Simulation summary

Task: estimate the RPBE on r2SCAN geometries result for Ga migration by the vacancy mechanism in Nb4N3 (I4/mmm) (on Nb's site, paired with a vacancy of Nb) (remark: not checked against measurements).
Answer: solute-vacancy binding energy (positive if they attract) 0.37 eV

Task: estimate the r2SCAN+rVV10 result for a loss peak (mostly the O-H stretch of weakly hydrogen-bonded OH bonded to Si; the lower in wavenumber of 2 such) in the infrared difference spectrum (after less before, reacting groups only, field normal to the surface, 20 cm-1 line width) of the step O-H* + HfBr4 → O-HfBr3* + HBr on α-cristobalite SiO2(101) surface with 4.9 single silanol groups per nm² (cell covering 1.6 square nanometres) (remark: not checked against measurements; the product may have lower forms).
Answer: infrared intensity lost (per cell, as that of one line of the same height) 37 km/mol

Q: What does RPBE on rescaled r2SCAN geometries give for B trapped at a vacancy of Hf in HfC (Fm-3m) (remark: not checked against measurements; the lone vacancy reconstructs, with host C displaced off the lattice sites)?
A: The log10 of the vacancies per host atom needed to trap half of the B (100 °C) is -62.1, the log10 of the vacancies per host atom needed to trap half of the B (400 °C) is -34.3 and the log10 of the vacancies per host atom needed to trap half of the B (800 °C) is -21.5.

Task: estimate the r²SCAN result for a CuInP2S6-type monolayer of CuBiP2S6 (in a form with no polar shift, on the polar form's lattice) (remark: not checked against measurements).
Answer: energy relative to the polar form 301.33 meV per 10-atom cell

Q: What does r2SCAN+rVV10 give for a shorted capacitor of polar (Pca21) ZrO2 (001) between Ti-ended TiN(111) electrodes (8 cation planes thick, rock-salt TiN strained to fit the film, abrupt single-domain model, polarization counted from cubic fluorite, with 1/2 O removed and 1/2 N added for each outermost cation at its top interface, polarized toward the top interface, planes counted from the interface that the polarization points away from) (remark: not checked against measurements)?
A: The density of states at the Fermi level in cation plane 7 is 0.16 per eV per cation and the density of states at the Fermi level in cation plane 8 is 0.30 per eV per cation.

Task: estimate the r2SCAN+rVV10//rev-vdW-DF2 result for the reaction CHCHCHCHCH* → CHCHCHCHC* + H* on Si-terminated Mo5Si3(110) (remark: not checked against measurements).
Answer: reaction energy (each species adsorbed separately) -0.05 eV

Q: What does r²SCAN give for B diffusion along the Σ17 (530)[001] symmetric tilt grain boundary in bcc W (remark: this method missed its lab check)?
A: The energy of the substitutional B above the most stable state of B there is 1.77 eV and the energy of the interstitial B above the most stable state of B there is 0.00 eV.

Task: estimate the optB86b-vdW result for a bilayer of α-In2Se3-type In2S3 (fourfold side down) on α-In2Se3-type In2S3 (fourfold side up) in AcBbA AbBcA stacking (at +2% biaxial strain, sites lettered from the bottom, anions in capitals) (remark: not checked against measurements; a layer's own planes slip at some shifts, so it may keep its form only by symmetry).
Answer: energy relative to AcBbA BcCaB stacking 104.15 meV per unit cell and interlayer spacing between the facing atomic planes 3.726 Å

Q: What does r2SCAN ΔSCF on r2SCAN+rVV10 geometries give for a C atom (bonded to 3 H and C; one of 4 alike) of intact adsorbed SiH2(NEt2)2 on hydroxylated monoclinic ZrO2(-111), with 4.5 bridging OH per nm² (coverage 0.75 per nm²) (remark: not checked against measurements; a bond of the surface opens)?
A: The core-level C 1s binding-energy shift (relative to C bonded to 3 H and C in gaseous SiH2(NEt2)2) is -0.63 eV, the initial-state part of the C 1s shift (relative to C bonded to 3 H and C in gaseous SiH2(NEt2)2) is 0.31 eV and the final-state (screening) part of the C 1s shift (relative to C bonded to 3 H and C in gaseous SiH2(NEt2)2) is -0.94 eV.

Task: estimate the r2SCAN on r2SCAN+rVV10 geometries result for one Ar atom in MgSiO3 in the amorphous state (energetically preferred site in one glass model, centered 2.27 Å from the nearest atom of the unperturbed network, closest approach Ar–O at 2.66 Å) (remark: not checked against measurements; a learned potential made the glass).
Answer: solution energy (from the free gas, negative if bound) 0.97 eV

Q: What does a mean-field microkinetic model on optB88-vdW//rev-vdW-DF2 (worse than guessing on published processes) give for Mo thermal ALD on Mo(111) (precursor: Mo(C5H5)2H2, reactant: O2) (doses: 10 Pa for 2 s then 100 Pa for 10 s, with 5 s purges) (remark: this model missed its lab check; the growth of metal is probably false, as such processes give oxides; the precursor already loosens a ligand as it lands; the model has no sink for the precursor's carbon, so any that stays limits growth; saturation is unsure, as dense layers rebuild the surface)?
A: The lowest temperature of the ALD window (scanned from 50 to 400 °C) is 325 °C.

Q: What does r2SCAN ΔSCF give for C on B's site next to C on B's site in BN (F-43m) (charge 0, atom: N with 2 C at 1.47 Å and 2 B at 1.59 Å, 1.5 Å from the defect) (remark: such values missed their lab check)?
A: The core-level N 1s binding-energy shift (relative to the perfect crystal) is 1.73 eV, the initial-state part of the N 1s shift (relative to the perfect crystal) is 2.15 eV and the final-state (screening) part of the N 1s shift (relative to the perfect crystal) is -0.42 eV.

Q: What does transition-state theory with Eckart tunneling on r2SCAN-D4//ωB97X-D3(BJ) give for the gas-phase ligand exchange TaBr5 + SiH(CH3)3 → TaHBr4 + SiBr(CH3)3 (remark: not checked against measurements)?
A: The log10 of the rate constant in cm³ molecule⁻¹ s⁻¹ (100 °C, high-pressure limit) is -22.2, the log10 of the rate constant in cm³ molecule⁻¹ s⁻¹ (200 °C, high-pressure limit) is -20.7, the log10 of the rate constant in cm³ molecule⁻¹ s⁻¹ (300 °C, high-pressure limit) is -19.7 and the log10 of the rate constant in cm³ molecule⁻¹ s⁻¹ (400 °C, high-pressure limit) is -19.0.

Q: What does HSE06 on r2SCAN geometries give for an O atom (bonded to 1 In, 1 Ga and 1 Zn; 3.28 Å from the defect) at interstitial H (charge -1; as H on metal; nearest metals Ga at 1.6 Å, Zn at 2.1 Å, In at 2.8 Å, Zn at 3.0 Å and Zn at 3.2 Å) in non-crystalline In–Ga–Zn oxide with [In]:[Ga]:[Zn] = 1:2:1 (remark: such values missed their lab check; a learned potential made the glass; usually not the lowest form at this charge)?
A: The quadrupole coupling C_Q of ¹⁷O is 5.46 MHz.

Q: What does rev-vdW-DF2 give for a vacancy of Mo beside O on Se's site in free-standing monolayer 2H-MoSe2 (remark: a lower bound, as the guest's own compounds aren't counted; not checked against measurements)?
A: The formation energy when neutral (Mo-rich, with O from O2 gas) is 2.88 eV and the formation energy when neutral (Se-rich, with O from O2 gas) is 1.96 eV.

Q: What does optB88-vdW//rev-vdW-DF2 give for the dissociation step *I2 → 2 *I on the (110) facet of RhAl terminated by both Al and Rh (remark: the same calculation in rev-vdW-DF2 missed its lab check; no saddle, as the path falls straight to the products; a reactant or product has no intact minimum)?
A: The energy of the proposed path's top relative to the gas-phase reactant is -1.55 eV.

Task: estimate the HSEsol result for a pair made of Si incorporated on the Ge sublattice and Al incorporated on the Ge sublattice (SiGe–AlGe) in rutile germania (P42/mnm) (ground-state structure at each charge state q) (remark: not checked against measurements).
Answer: relaxation volume (charge -1, Fermi level at the valence band top) -4.5 Å³, relaxation volume (charge -1, Fermi level at the conduction band bottom) -12.8 Å³, slope of the formation energy with tensile biaxial strain in the (001) plane (charge -1, Fermi level at the valence band top) 67 meV/% and slope of the formation energy with tensile strain under uniaxial stress along [100] (charge -1, Fermi level at the valence band top) 17 meV/%

Task: estimate the HSE06 result for an O vacancy in amorphous In-Sn oxide (In:Sn = 5:1) (mean over 5 sites with 3 In + 1 Sn around the O site, Fermi level at the conduction band minimum, against ½O2) (remark: a learned potential made the glass; not checked against measurements).
Answer: formation energy (charge +2) 1.30 eV

Task: estimate the binary-encounter-Bethe (BEB) theory on G0W0 levels//ωB97X-D3(BJ) result for gaseous SbCl5 (name: antimony pentachloride) (remark: not checked against measurements).
Answer: total electron-impact ionization cross section at 12 eV 0.0641 Å², total electron-impact ionization cross section at 15 eV 2.48 Å², total electron-impact ionization cross section at 20 eV 7.63 Å², total electron-impact ionization cross section at 30 eV 14.4 Å², total electron-impact ionization cross section at 50 eV 19.7 Å² and total electron-impact ionization cross section at 70 eV 20.4 Å²

Task: estimate the r²SCAN result for an In atom (bonded to 5 O; 3.76 Å from the defect) at an O vacancy (charge 0; the missing O was bonded to 2 In and 1 Ga; nearest metals Ga at 1.6 Å, In at 2.0 Å, In at 2.3 Å, In at 3.6 Å and In at 3.7 Å) in amorphous In-Ga mixed oxide with a molar In-to-Ga ratio of 1:1 (remark: not checked against measurements; a learned potential made the glass; with the core hole its sign may differ).
Answer: initial-state In 1s binding-energy shift (relative to its element's mean in the defect-free film) -0.11 eV and initial-state In 1s binding-energy shift (relative to the same atom without the defect) 0.00 eV

Q: What does B3LYP-D4/C-PCM give for the first transition state in the aqueous cleavage of the Si-N bond of Si(CH3)(NH2)2-NHSiH3 (a cluster model of SiCN) by HF with HCl (3 further explicit waters, etchant at 1 mol/L, its parts already together, associative path; at this point: Si-F forms)?
A: The Si-N distance (bond to the leaving group) is 1.681 Å, the magnitude of the imaginary frequency is 106 cm-1, the Si-F distance (forming bond) is 2.694 Å and the angle between the forming bond and the bond to the leaving group is 80 degrees.

Q: What does rev-vdW-DF2//r2SCAN+rVV10 give for the removal of one surface atom as SrF2(g) on SrO-terminated tetragonal SrTiO3(001), initially bare, with 9.9 O per nm² each replaced by 2 F (simulation cell with a 1.21 nm² cross-section parallel to the surface) (remark: not checked against measurements; a rebuilt layer, which a real surface needn't reach; an upper bound)?
A: The removal energy (at the easiest site found, with any ligands taken from the surface) is 4.75 eV.

Task: estimate the r2SCAN+rVV10//rev-vdW-DF2 result for the reaction CH3C(CH)(O)O* → CH3C(C)(O)O* + H* on Ir(100) (remark: not checked against measurements).
Answer: reaction energy (each species adsorbed separately) 0.06 eV

Q: What does RPBE//r2SCAN+rVV10 give for the etch step (*Ge)2GeF2 + H(g) → (*Ge)GeHF2 + *Ge• (H• breaking the Ge-Ge back bond; once the site has reacted with 1 F2) on (2×1) Ge(100) with one fluorine atom chemisorbed on each atom of the surface dimers (computational cell spanning 1.28 nm² in the surface plane) (remark: not checked against measurements)?
A: The reaction energy (from the separated reactants to the product) is -1.26 eV and the reaction energy (from the separated reactants to the product, at the best site found) is -1.40 eV.

Q: What does HSE06 on r2SCAN+rVV10 geometries give for γ-InSe (R3m) with Cl on 3.12% of the Se sites (5.3×10²⁰ cm⁻³) (bulk layered crystal, periodic array of neutral dopants, site beside 3 In (in its layer's upper half, along z), at the undoped r2SCAN+rVV10 lattice, no spin-orbit coupling) (remark: this method missed its lab check)?
A: The rise of the absorption edge (undoped host with as many electrons in rigid bands) is 0.915 eV, the optical effective mass (undoped host with as many electrons in rigid bands) is 0.330 m_e and the unscreened plasma energy (undoped host with as many electrons in rigid bands) is 1.49 eV.

Q: What does r2SCAN on r2SCAN+rVV10 geometries give for a substrate-free film of 6 cation layers cut parallel to (10-10) from a wurtzite-type AlN crystal (P63mc) (3×2, bare, 1 La for Al per cell (92 Å²), dopants in the cation layer just beneath the outermost one) (remark: the same calculation in r2SCAN+rVV10 missed its lab check)?
A: The segregation energy from the film's middle (negative if favorable) is -0.895 eV per La.

Q: What does HSE06 give for a pair made of a H interstitial and S incorporated on the N sublattice (H_{i}–S_{N}) in gallium(III) nitride (total magnetic moment 1 μB for q = +1 and 0 μB for q = 0, metastable configuration at q = +1) (remark: one charge is never the lowest (negative U); the pair isn't bound at some charges; such barriers missed their lab check, and real ones can be far lower)?
A: The classical capture barrier from the configuration-coordinate curves (electron capture at charge +1) is 0.14 eV, the Marcus capture barrier (electron capture at charge +1) is 0.26 eV, the classical capture barrier from the configuration-coordinate curves (hole capture at charge 0) is 0.13 eV and the Marcus capture barrier (hole capture at charge 0) is 0.03 eV.

Q: What does binary-encounter-Bethe (BEB) theory on G0W0 levels//ωB97X-D3(BJ) give for gaseous CHCl=CHCl (name: (Z)-1,2-dichloroethylene) (remark: this method missed its lab check)?
A: The peak total electron-impact ionization cross section is 11.4 Å².

Q: What does rev-vdW-DF2 give for HfHF adsorbed on Hf/N-terminated HfN(100)?
A: The shortest bond from adsorbate Hf to surface N is 2.04 Å, the shortest bond from adsorbate Hf to surface Hf is 3.09 Å, the shortest bond from adsorbate F to surface Hf is 2.25 Å, the shortest bond from adsorbate H to surface Hf is 2.03 Å, the Hf-F bond length within the adsorbate is 2.06 Å and the Hf-H bond length within the adsorbate is 2.01 Å.

Task: estimate the r2SCAN+rVV10 result for the reaction O-H* + BCl3 → O-BCl2* + HCl (first ligand exchange) on hydroxylated wurtzite ZnO(0001), with 5.6 bridging OH per nm² (calculated in a cell of 1.08 square nanometers) (remark: not checked against measurements; includes a rearrangement of the surface; other bonds change too; the polar slab has an unscreened field).
Answer: adsorption energy before reaction (negative if bound) -2.82 eV

Task: estimate the DD-PBE0 on HSE06 geometries result for Y incorporated on the Hf sublattice (YHf) in ordered Hf0.5Zr0.5O2 (Pc) (polar orthorhombic phase, Hf and Zr in alternate (001) planes, charge +1, spin 1, about C1 symmetry, nucleus: O with 2 Zr at 2.06 to 2.36 Å, 1 Hf at 2.17 Å and 1 O at 2.29 Å, 2.8 Å from the atom with the most spin) (remark: a lower, rearranged state exists; the defect's images may have set the spin's place).
Answer: isotropic ¹⁷O hyperfine coupling a -22.1 MHz, axial ¹⁷O hyperfine coupling b (A∥ = a + 2b) -32.6 MHz, quadrupole coupling eQVzz/h of ¹⁷O -6.83 MHz and net spin on the atom (in its Voronoi cell) 0.406 electrons

Q: What does r2SCAN+rVV10 give for H-terminated 4H-SiC(0001) (one H per top Si) with 12.2 H per nm² replaced by I (simulation cell with a 0.98 nm² cross-section parallel to the surface) (remark: a rebuilt layer, which a real surface needn't reach; from a provisional projection; on the hexagonally stacked one of this polytype's two terraces)?
A: The mean ICOHP of the intact back bonds to Si before the modification (surface C bonded to 1 I of the added atoms) is -7.08 eV and the mean ICOHP of the intact back bonds to Si after the modification (surface C bonded to 1 I of the added atoms) is -7.02 eV.